Simulation summary

Calculations on an H atom (of a hydroxyl; nearest O at 0.984 and 1.86 Å; its O has Zn at 1.97 Å (which has 5 O), Zn at 2.16 Å (4 O), In at 2.22 Å (6 O)) at interstitial H (charge +1; as a hydroxyl; nearest metals Zn at 2.4 Å, In at 2.5 Å, Zn at 2.5 Å, Ga at 2.6 Å and Zn at 2.7 Å) in In-Ga-Zn oxide (amorphous, 3:2:1 metal atomic ratio) with r2SCAN (remark: such values missed their lab check, which had only other elements; a learned potential made the glass) yield a ²H quadrupole coupling C_Q (eQV_zz/h) of 0.233 MHz and an EFG asymmetry parameter η of 0.07. Calculations on an H atom (neighbours In at 1.79 Å (which has 5 O); nearest O at 2.86 and 2.91 Å) at interstitial H (charge -1; as H on metal; nearest metals In at 1.8 Å, Zn at 2.6 Å, In at 3.1 Å, Zn at 3.1 Å and Zn at 3.1 Å) in amorphous In-Zn oxide (In:Zn = 1:1) with HSE06 on r2SCAN geometries (remark: such values missed their lab check, which had only other elements; a learned potential made the glass; usually not the lowest form at this charge) yield a ²H quadrupole coupling C_Q (eQV_zz/h) of 0.051 MHz and an EFG asymmetry parameter η of 0.03. Calculations on an H atom (neighbours Ga at 1.56 Å (which has 3 O); nearest O at 2.58 and 2.69 Å) at interstitial H (charge -1; as H on metal; nearest metals Ga at 1.6 Å, Ga at 2.4 Å, Zn at 3.0 Å, Zn at 3.2 Å and Zn at 3.3 Å) in amorphous GaZnO_x (Ga/Zn = 1/2) with r2SCAN (remark: such values missed their lab check, which had only other elements; a learned potential made the glass; usually not the lowest form at this charge; includes a lasting rearrangement of the glass) yield a ²H quadrupole coupling C_Q (eQV_zz/h) of 0.077 MHz and an EFG asymmetry parameter η of 0.07. Calculations on an H atom (neighbours In at 1.76 Å (which has 4 O); nearest O at 2.58 and 2.61 Å) at interstitial H (charge -1; as H on metal; nearest metals In at 1.8 Å, Ga at 2.5 Å, Ga at 2.7 Å, Ga at 2.9 Å and Ga at 3.0 Å) in amorphous InGaO_x (In/Ga = 1/5) with LAK on r2SCAN geometries (remark: such values missed their lab check, which had only other elements; a learned potential made the glass; usually not the lowest form at this charge) yield a ²H quadrupole coupling C_Q (eQV_zz/h) of 0.053 MHz and an EFG asymmetry parameter η of 0.12. Calculations on an H atom (neighbours Zn at 1.69 Å (which has 3 O), Zn at 1.76 Å (3 O); nearest O at 2.71 and 2.80 Å) at an O vacancy holding two H (charge +2; as one H on metal and a hydroxyl; the missing O was bonded to 2 In and 2 Zn; nearest metals Zn at 1.9 Å, Zn at 1.9 Å, In at 2.6 Å, In at 2.9 Å and Zn at 3.3 Å) in amorphous InZnO_x (In/Zn = 1/5) with LAK on r2SCAN geometries (remark: such values missed their lab check, which had only other elements; a learned potential made the glass) yield a ²H quadrupole coupling C_Q (eQV_zz/h) of 0.055 MHz and an EFG asymmetry parameter η of 0.21. With HSE06 on r2SCAN geometries, we obtain for an H atom (of a hydroxyl; nearest O at 0.993 and 1.86 Å; its O has Zn at 1.99 Å (which has 4 O), Zn at 1.99 Å (3 O), Zn at 2.25 Å (4 O)) at an O vacancy holding two H (charge +2; as one H on metal and a hydroxyl; the missing O was bonded to 4 Zn; nearest metals Zn at 1.9 Å, Zn at 1.9 Å, Zn at 2.1 Å, Zn at 3.2 Å and Zn at 3.4 Å) in amorphous InZnO_x (In/Zn = 1/3) (remark: such values missed their lab check, which had only other elements; a learned potential made the glass) a ²H quadrupole coupling C_Q (eQV_zz/h) of 0.216 MHz and an EFG asymmetry parameter η of 0.04. With HSE06 on r2SCAN geometries, we obtain for an H atom (neighbours Zn at 1.67 Å (which has 3 O), Zn at 1.83 Å (3 O); nearest O at 2.87 and 3.06 Å) at an O vacancy holding one H (charge +1; as H on metal; the missing O was bonded to 4 Zn; nearest metals Zn at 1.9 Å, Zn at 1.9 Å, Zn at 2.4 Å, Zn at 3.1 Å and Zn at 3.2 Å) in amorphous In-Zn oxide (In:Zn = 1:2) (remark: such values missed their lab check, which had only other elements; a learned potential made the glass) a ²H quadrupole coupling C_Q (eQV_zz/h) of 0.057 MHz and an EFG asymmetry parameter η of 0.36.